{"formula": "GeSn3S5Se3", "sg": "Pm", "case": "+1.6% biaxial strain in the (001) plane", "xc": "PET-MAD-S 1.6+D3(BJ) (machine-learned potential)", "volume [Å³/atom]": 23.6}